When a Zn atom (bonded to 4 O; 3.41 Å from the defect) at interstitial H (charge -1; as H on metal; nearest metals In at 1.8 Å, In at 1.9 Å, Zn at 2.9 Å, Zn at 3.0 Å and Zn at 3.2 Å) in amorphous In-Zn oxide (In:Zn = 1:1) is calculated with LAK on r²SCAN geometries (remark: such values missed their lab check; a learned potential made the glass; usually not the lowest form at this charge), the QCC C_Q for Zn-67 is 24.1 MHz.
When an aluminum-for-zirconium substitution complexed with a scandium-for-zirconium substitution in monoclinic ZrO2 (charge -1, spin 1/2, about C1 symmetry, nucleus: Zr with 7 O at 2.05 to 2.30 Å, 4.76 Å from the atom with the most spin) is calculated with r²SCAN on HSE06 geometries (remark: this charge is never the stable one), the CQ(⁹¹Zr) is -27.9 MHz and the site spin magnetisation (Voronoi-cell integration) is 0.001 electrons.
We ran rev-vdW-DF2//r²SCAN+rVV10 on the reaction Al(CH3)3(g) → Al(CH3)2* + CH3* (dissociative adsorption) at the two atoms of one dimer (bare As and bare As) on c(4×4)β reconstruction of clean AlAs(001) (block-centre dimer, cell 1.28 nm²) (remark: r2SCAN+rVV10 missed its lab check on barriers) and found that its forward barrier from the adsorbed state is 1.40 eV, its energy of the transition state with respect to the infinitely separated reactants is 0.82 eV, its barrier ΔE‡ to the back reaction is 1.77 eV and its overall barrier height, max(Ej − Ei) over all states i and later states j is 1.40 eV.
When an In atom (neighbours O at 2.15, 2.17, 2.22 and 2.43 Å; H at 1.73 Å; nearest metal Ga at 3.17 Å; 1.73 Å from the defect) at an O vacancy holding two H (charge 0; as two H on metals; the missing O was bonded to 3 In and 1 Ga; nearest metals Ga at 1.8 Å, In at 2.3 Å, In at 2.4 Å, In at 2.5 Å and In at 3.6 Å) in non-crystalline In–Ga–Zn oxide with [In]:[Ga]:[Zn] = 10:1:1 is calculated with LAK ΔSCF on r²SCAN geometries (remark: not checked against measurements; a learned potential made the glass; includes a lasting rearrangement of the glass), the core-electron binding energy shift ΔCEBE of In 3d from the In mean in the defect-free film is 0.38 eV.
We ran r²SCAN+rVV10 on a tin-for-selenium substitution in antimonselite (Sb2Se3) (at the 4c position, 3 × Sb at ⟨d⟩ = 2.87 Å) and found that its r_min(Sn–Sb), charge state q = -2 is 2.87 Å and its Sn displacement from the ideal lattice site, charge state -2 is 0.26 Å.
We ran r²SCAN+rVV10 on one N2 molecule in Si30B8O72 glass (a borosilicate with cation ratio B:Si = 4:15) (most stable site in a single supercell, center 3.22 Å from the nearest unperturbed host atom, shortest guest–host distance d(N–O) = 3.06 Å) (remark: not checked against measurements; the glass is a bond-switching model) and found that its binding energy of the dissolved species in the host (free gas as zero, negative if bound) is -0.30 eV and its vibrational zero-point contribution to the solution energy E_sol is 0.02 eV.
When the removal of one surface atom as SiBr2(g) on initially clean Si(100)-p(2×2) with buckled dimers after adsorption of 6.8 HBr molecules per nm² (1.18 nm² slab cell) is calculated with HSE06//r²SCAN+rVV10 (remark: not checked against measurements; a rebuilt layer, which a real surface needn't reach; an upper bound), the removal energy at the easiest site found, with any ligands taken from the surface is 1.35 eV.
When an ordered monolayer of the carboxylic acid C13H10O2 (R-COOH → RCOO* + ½ H2, R = biphenyl-4-yl) on unmodified iridium (111) (grafting density 3.93 molecules/nm², 2 per simulation cell) is calculated with r²SCAN+rVV10 on rev-vdW-DF2 geometries (remark: this kind of calculation missed its lab check; such changes were mostly too negative), the ΔΦ is -2.24 eV.
We ran r²SCAN+rVV10 on the band of the O-H stretch of OH bonded to Zr (one mode per cell) at the reacting site after the step Zr-O-H* + Hf(NMe2)4 → Zr-O-Hf(NMe2)3* + HNMe2 (earlier: ZrCl4 binds at O-H and loses Cl as HCl, then H2O replaces the grafted group's Cl with OH, releasing HCl (three times)) on SiO2(101) (α-cristobalite, 4.9 single silanols/nm²) (1.6 nm² per periodic cell) (remark: the product may have lower forms) and found that its d_avg of the bonds involved in the stretching mode is 0.959 Å and its longitudinal interatomic force constant (Cartesian IFC) of the bond is 50.9 eV/Å².
When Ga on In's site next to a vacancy of In in bixbyite In2O3 [Ia-3] (charge -1, on the In site with 6 O at 2.13 to 2.23 Å, atom: In with 5 O at 2.05 to 2.22 Å, 3.4 Å from the defect) is calculated with PBEsol ΔSCF on r²SCAN geometries (remark: such values missed their lab check, which had only other elements), the In 3d binding energy shift with respect to the corresponding site in the pristine bulk is -0.22 eV and the In 3d XPS chemical shift vs. the mean of all indium sites in the defect-free crystal is -0.21 eV.
We ran DD-PBE0 on HSE06 geometries on Ti on Hf's site in HfO2 [Pca21] (charge +1, spin 1/2, about C1 symmetry, nucleus: Ti with 7 O at 1.89 to 2.26 Å, part of the defect, 2.14 Å from the atom with the most spin) (remark: not checked against measurements; a lower, rearranged state exists; the electron may be partly the host's own) and found that its ⁴⁷Ti quadrupolar coupling constant is 30.5 MHz.
We ran r²SCAN molecular dynamics on the recoil ejection of Ru from the surface of Ru(0001), with a quarter layer of O in hcp hollows (2×2) (one trajectory following a 8.108 eV push of Ru directly away from the surface along its normal, 9 Ru-Ru bonds holding it, 1.23 Å beneath the uppermost atom, 1.01 nm² cell at 0 K) and found that its force pulling the Ru atom back toward the surface at 142.87 fs is 0.63 eV/Å and its force pulling the Ru atom back toward the surface at 181.87 fs is 0.28 eV/Å.
We ran r2SCAN on a Ga atom (bonded to 5 O; 3.27 Å from the defect) (the lower in shift of 2 such) at an O vacancy (charge 0; the missing O was bonded to 3 Ga; nearest metals Ga at 1.5 Å, Ga at 1.5 Å, Ga at 2.4 Å, Ga at 2.9 Å and Ga at 3.3 Å) in non-crystalline Ga-Zn oxide of metal composition Ga:Zn = 5:1 (remark: not checked against measurements; a learned potential made the glass; with the core hole its sign may differ) and found that its initial-state Ga 1s binding energy relative to the average for gallium in the defect-free film is 0.04 eV and its Ga 1s binding energy shift in the initial-state approximation, relative to the same atom without the defect is -0.05 eV.
We ran HISS on a carbon-for-silicon substitution complexed with a hafnium-for-silicon substitution in β-Si3N4 [P6_3/m] (M_tot = 1 μ_B at q = +1, M_tot = 0 μ_B at q = 0, metastable state at q = 0) and found that its ΔQ (+1/0) is 2.02 amu^½ Å and its largest single-atom relaxation between charge states +1 and 0 is 0.20 Å.
We ran r2SCAN on a tungsten interstitial defect in 4H-SiC [P6_3mc] (4H phase, in the +4 charge state) and found that its q_Bader(C) for one atom 2.7 Å from the defect center is -2.64 e, its q_Bader(Si) for one atom 2.8 Å from the defect center is 2.74 e, its q_Bader(C) for one atom 3.5 Å from the defect center is -2.72 e, its q_Bader(Si) for one atom 3.6 Å from the defect center is 2.73 e and its q_Bader(C) for one atom 3.6 Å from the defect center is -2.72 e.
We ran r²SCAN + harmonic transition-state theory on missing O atom near the interface of amorphous La2O3 with amorphous HfO2 (1.3 Å into the amorphous HfO2 from interface 1, total charge +1, reaction: H in the O vacancy → the vacancy + H on a nearby anion) (remark: one path at one site in one model; the products have a lower arrangement; only H's modes are counted; no tunnelling; not checked against measurements) and found that its hydrogen-to-deuterium isotope effect on the backward reaction rate at 125 °C is 4.3 and its hydrogen-to-deuterium isotope effect on the backward reaction rate at 400 °C is 2.5.
When an O atom (neighbours Ga at 1.88 Å (which has 4 O), In at 2.01 Å (4 O), Zn at 2.05 Å (4 O)) in InGaZnO4 (amorphous, low density, 5.53 g/cm³) (quenched sample no. 7, free of defects, convolved with a 1 eV broadening function, energies calibrated on the observed peak of ZnO) is calculated with r²SCAN with a full core hole (remark: such values missed their lab check; a learned potential made the glass), the O K-edge XAS peak position (5th of 5 peaks) is 544.6 eV.
When the aqueous cleavage of the Ge-Ge bond of GeH2(OH)-GeH3 (a cluster model of germanium) by OH⁻ with N(CH3)4⁺ (3 further explicit waters, etchant at 1 mol/L, its parts already together, associative path) is calculated with ωB97M-V/SMD//B3LYP-D4 (remark: this method missed its lab check), the reactant-complex free energy at 25 °C, referenced to the free reactants is 6.9 kJ/mol, the activation free energy ΔG‡ from the isolated reactants to TS1 at 25 °C (H transfer with formation of the Ge-O bond) is 34.0 kJ/mol, the Gibbs free energy at 25 °C of adduct intermediate Int1 referenced to the infinitely separated reactants is 21.4 kJ/mol, the ΔG(TS2, Ge–Ge cleavage) vs. separated reactants at 25 °C is 57.5 kJ/mol, the ΔG(IM2) relative to isolated reactants (bond cleaved, new group on central atom, T = 25 °C) is 44.4 kJ/mol and the Gibbs free energy of TS3 (H transfer) relative to the separated reactants at 25 °C is 69.6 kJ/mol.
We ran HSE06 on a Ge dangling bond (backed by three Ge) near the interface of GeO2 on Ge(001) (0.9 Å into the Ge from interface 1, total charge 0, reaction: Ge-Cl + H2O → Ge-OH + HCl) (remark: one path at one site in one model; the products have a lower arrangement; not checked against measurements) and found that its final-state energy relative to the isolated neutral passivated site and gas-phase H2O is 0.79 eV.
When an In atom (bonded to 6 O; to 5 O without the defect; 3.72 Å from the defect) at an O vacancy holding one H (charge -1; as H on metal; the missing O was bonded to 1 In, 2 Ga and 1 Zn; nearest metals Ga at 1.8 Å, In at 1.9 Å, Ga at 2.3 Å, Zn at 2.3 Å and Ga at 3.5 Å) in non-crystalline In–Ga–Zn oxide with [In]:[Ga]:[Zn] = 3:2:1 is calculated with r2SCAN (remark: such values missed their lab check, which had only other elements; a learned potential made the glass; metals trap two of the electrons, and in HSE06 such forms are almost never as stable as charge +1), the nuclear quadrupole interaction constant C_Q(¹¹⁵In) is 314 MHz and the asymmetry parameter η of the electric field gradient tensor is 0.84.
We ran r2SCAN on B on Ga's site next to interstitial N in wurtzite GaN [P63mc] (charge +2, Cs symmetry, local vibrational mode: the 9th highest of 11, in a phonon gap) (remark: its lab check passed, but had no case like this) and found that its Δω_harm (¹⁴N → ¹⁵N at the defect N) is -3.7 cm⁻¹ and its ¹¹B→¹⁰B isotope shift of the harmonic frequency for the defect's B atom is 1.6 cm⁻¹.
When a C atom (in C3H9Si; bonded to 3 H and Si) of reacted SiHMe3 (split into C3H9Si (on Ta) and H (on Ta)) on Ta(110) (clean surface) (adsorbed at a surface density of 0.81 × 10¹⁴ per cm²) is calculated with r²SCAN ΔSCF on r²SCAN+rVV10 geometries (remark: not checked against measurements; other products may be lower), the core-level C 1s binding-energy shift (relative to C bonded to 3 H and Si in gaseous SiHMe3, after adding the adsorbate-free surface's work function) is -1.21 eV, the initial-state part of the C 1s shift (relative to C bonded to 3 H and Si in gaseous SiHMe3, after adding the adsorbate-free surface's work function) is 1.11 eV and the final-state (screening) part of the C 1s shift (relative to C bonded to 3 H and Si in gaseous SiHMe3, after adding the adsorbate-free surface's work function) is -2.32 eV.
We ran r²SCAN+rVV10 on W(CO)6 adsorbed on bare bixbyite-structured Y2O3(111) (associative (non-dissociative) adsorption at 0.52 nm⁻²) and found that its Bader charge on the adsorbate (net, positive for electron loss) is -0.36 e and its shift in the local vacuum level above the surface upon adsorption is 0.33 eV.
When an O vacancy with 2 neighboring O replaced by 2 N, near the a-La2O3/a-SiO2 interface (depth in a-La2O3 = 1.8 Å, relative to interface 1) is calculated with HSE06 (remark: one site in one model; a metastable level; involves a charge at which two N have bonded as N2 or its anion; the defect moves or rebonds away from this site; includes a wider rearrangement of the stack; this method missed its lab check), the (+1/0) charge transition level above the a-La2O3 VBM is 2.56 eV.